Q: What does rev-vdW-DF2//r2SCAN+rVV10 give for tetrakis(dimethylamido)titanium adsorbed on clean (0001) facet of Ru (1.01 nm² surface unit cell) (remark: this method missed its lab check on desorption; crowded by its periodic images)?
A: The molecular adsorption energy (negative if bound) is -3.02 eV.

Task: estimate the DFT (r2SCAN) result for interstitial Zn in zinc-blende SiGe (F-43m) (an ordered alloy, charge +2) (remark: such values missed their lab check; one k-point can split like atoms by about 0.3 eV).
Answer: initial-state Ge 2p core-level binding-energy shift relative to the perfect crystal, averaged over 6 atoms 2.8 Å from the defect center 0.81 eV

Task: estimate the LAK on r2SCAN geometries result for an O atom (neighbours Ga at 1.80 Å (which has 4 O), Ga at 1.87 Å (3 O), Ga at 2.23 Å (5 O); 2.91 Å from the defect) at an O vacancy (charge +1; the missing O was bonded to 3 Ga; nearest metals Ga at 1.9 Å, Ga at 2.2 Å, Ga at 2.3 Å, Ga at 3.3 Å and Ga at 3.4 Å) in amorphous Ga2O3 (remark: not checked against measurements; a learned potential made the glass; this form is never the stable one in HSE06).
Answer: A_iso(¹⁷O) -54.4 MHz, principal ¹⁷O HFCC (smallest in magnitude) -37.3 MHz, principal ¹⁷O hyperfine coupling constant of intermediate magnitude -37.5 MHz and ¹⁷O hyperfine principal value (largest in magnitude) -88.5 MHz

Q: What does r2SCAN on r2SCAN+rVV10 geometries give for a surface Zn atom (bonded to 4 O; 1.2 Å below the adsorbate-free surface's top heavy atom; one of 3 alike) beside reacted AlMe2Cl (split into C2H6Al (on O) and Cl (on Zn)) on hydroxylated (0001) surface of wurtzite ZnO with 5.6 bridging OH groups per nm² (adsorbate coverage of 0.92 per nm²) (remark: the slab has an unscreened polarization field; other products may be lower)?
A: The initial-state Bader charge of Zn (no core hole) is 1.31 e, the Bader atomic charge q(Zn) in the core-hole final state, hole charge counted is 1.87 e and the spread of initial-state Zn 2p3/2 binding-energy shifts over like sites (maximum minus minimum) is 0.26 eV.

Task: estimate the scalar-relativistic r2SCAN result for the Ar–Sr pair (neutral atoms, isolated) (lowest state found, a positive value means Sr is the positive end of the dipole).
Answer: dipole moment with the atoms 2 Å apart -1.46 D, dipole moment with the atoms 2.2 Å apart -2.17 D, dipole moment with the atoms 2.4 Å apart -2.62 D, dipole moment with the atoms 2.6 Å apart -2.79 D, dipole moment with the atoms 2.8 Å apart -2.73 D and dipole moment with the atoms 3 Å apart -2.51 D

Task: estimate the r2SCAN+rVV10//rev-vdW-DF2 result for the reaction BHF2* → BHF* + F* on Ir(111) (remark: the same calculation in rev-vdW-DF2 missed its lab check; the path may rise further; only an estimate, as no saddle converged; a reactant or product has no intact minimum; further bonds break past the saddle).
Answer: saddle-point energy with respect to the gaseous reactant -0.27 eV

Task: estimate the r2SCAN-D4//ωB97X-D3(BJ) result for the gas-phase dissociative electron attachment e⁻ + SiMe3(tBu) → SiMe3⁻ + tBu (remark: not checked against measurements).
Answer: thermochemical threshold E_th(0 K) 2.42 eV

Task: estimate the DFT (r2SCAN) result for an O atom (bonded to 3 In and 1 Ga; 2.72 Å from the defect) at interstitial H (charge -1; as a hydroxyl; nearest metals In at 2.6 Å, Ga at 2.6 Å, Ga at 2.8 Å, In at 2.8 Å and In at 3.1 Å) in amorphous In-Ga-Zn-O (In:Ga:Zn = 10:1:1) (remark: not checked against measurements; a learned potential made the glass; it may ionize in a larger cell; metals trap two of the electrons, and in HSE06 such forms are almost never as stable as charge +1; includes a lasting rearrangement of the glass; without the cell's charged background, about 0.2 eV higher per unit of positive charge; with the core hole its sign may differ).
Answer: initial-state contribution to the O 1s binding energy shift from the average over O atoms in the defect-free film 0.30 eV and O 1s BE shift (initial state only, same atom, defective minus pristine) 0.13 eV

Q: What does harmonic transition-state theory on rev-vdW-DF2 give for *IrH(CO)₃ + *H → *Ir(CO)₃ + *H₂ on the mixed Al/Ir-terminated IrAl(110) surface (remark: this method missed its lab check on barriers; only an estimate, as no saddle converged)?
A: The log₁₀(k_1/s⁻¹), forward step, per site with θ = 1 for each adsorbed reactant, T = 200 °C is -0.7, the log₁₀(k_1/s⁻¹), forward step, per site with θ = 1 for each adsorbed reactant, T = 300 °C is 1.7, the log₁₀(k_1/s⁻¹), forward step, per site with θ = 1 for each adsorbed reactant, T = 400 °C is 3.3 and the log10 of the reverse rate coefficient in s⁻¹ per surface site at 300 °C, for unit coverages of the reacting species is 4.7.

Task: estimate the DD-PBE0 on r2SCAN geometries result for interstitially incorporated Tl in amorphous Si₃N₄ (in charge state +2, E_F = (E_VBM + E_CBM)/2, averaged over the most favourable site per cell) (remark: not checked against measurements; a learned potential made the glass; charge or spin leaves the guest in some cells; the guest binds to a flaw of the glass in some cells; the glass settled further in some cells).
Answer: solution energy referenced to the isolated Tl atom 1.44 eV

Q: What does r2SCAN ΔSCF give for an O atom (bonded to 2 Hf at 2.06 to 2.07 Å and 1 Pt at 2.21 Å; 2.3 Å into the amorphous HfO2 from the electrode's outer plane) in a stack of amorphous HfO2 between Pt(111) electrodes (remark: atoms' shifts narrowly missed their lab check; one small model of the interface; the stack has a lower, rebuilt form; the shift's zero is unsure by a few tenths of an eV)?
A: The O 1s binding energy shift relative to the average in amorphous HfO₂ at 3 to 5.5 Å from the metal is -0.50 eV.

Q: What does HSE06 (partly with r2SCAN force constants) + T-matrix and Boltzmann transport give for Si at an interstitial site (Siᵢ) in aluminium nitride (N_defect = 1e20 cm^-3, charge state +2, free-carrier scattering omitted) (remark: the same calculation in r2SCAN missed its lab check on dopants that give free carriers; the defect's scattering is probably a little low; rough, as a distortion around the defect is nearly unstable)?
A: The average phonon-defect scattering rate at 2 THz is 160 ns⁻¹, the average phonon-defect scattering rate at 3 THz is 19 ns⁻¹, the average phonon-defect scattering rate at 4 THz is 33 ns⁻¹, the average phonon-defect scattering rate at 6 THz is 150 ns⁻¹, the average phonon-defect scattering rate at 8 THz is 190 ns⁻¹ and the average phonon-defect scattering rate at 12 THz is 230 ns⁻¹.

Task: estimate the harmonic transition-state theory on optB88-vdW//rev-vdW-DF2 result for the reaction Cu(dmap)* → Cu(CH3N(CH3)CH2C(CH3)O)* + H* on Cu(111) (dmap: 1-dimethylamino-2-propoxide) (remark: the same calculation in rev-vdW-DF2 missed its lab check on barriers; the barrier may be too low, as DFT didn't follow the whole path).
Answer: 200 °C forward rate constant, log10(k/s⁻¹) 1.8, 300 °C forward rate constant, log10(k/s⁻¹) 3.9, 400 °C forward rate constant, log10(k/s⁻¹) 5.5 and log10 of the reverse rate coefficient in s⁻¹ per surface site at 300 °C, for unit coverages of the reacting species 4.6

Task: estimate the rev-vdW-DF2 result for the dissociation of adsorbed SiBrN(CH₃)₂ into adsorbed N(CH₃)₂ and SiBr on the Si-terminated NbSi₂(10-12) surface.
Answer: breaking N-Si bond distance at the TS 2.71 angstrom, TS imaginary mode frequency with a frozen slab (absolute value) 129 cm⁻¹, q_Bader(ads) at the TS -0.90 e and ZPE(TS) − ZPE(reactant state) -0.04 eV

Q: What does r2SCAN ΔSCF on r2SCAN+rVV10 geometries give for a surface Ru atom (bonded to 6 Al and 4 Ru, and to Cl and Mo of the adsorbate; 0.1 Å above the adsorbate-free surface's top heavy atom) beside reacted MoCl5 (split into Cl4Mo (on Al and Ru) and Cl (on Al and Ru)) on bare RuAl(110) (coverage 1.00 per nm²) (remark: its lab check passed, but had no case like this; other products may be lower)?
A: The binding energy offset of the ruthenium 3d5/2 photoemission peak from the substrate's own peak is 0.10 eV, the initial-state contribution to the Ru 3d5/2 core-level shift relative to the substrate peak is 0.13 eV and the final-state term of ΔE_B(Ru 3d5/2) relative to the substrate peak is -0.03 eV.

Q: What does transition-state theory on HSE06-D3(BJ)//r2SCAN+rVV10 with a ωB97M-V cluster correction give for the etch step (*NH)(*O)2SiF + HF(g) + H2O(g) → (*NH)(*O)SiF2 + *OH + H2O(g) (HF breaking the Si-O back bond, with H2O as the proton's relay; NH in place of one of the site's O neighbours) on hydroxylated (101) face of α-cristobalite (SiO₂) bearing 4.9 Q³ silanols per nm² (1.63 nm² supercell) (remark: r2SCAN+rVV10 missed its lab check on barriers; the products lie above the transition state)?
A: The decadic logarithm of the barrier-crossing rate constant in s⁻¹ from the adsorbed state at 25 °C is -8.4, the decadic logarithm of the barrier-crossing rate constant in s⁻¹ from the adsorbed state at 250 °C is 0.1 and the decadic logarithm of the barrier-crossing rate constant in s⁻¹ from the adsorbed state at 600 °C is 4.7.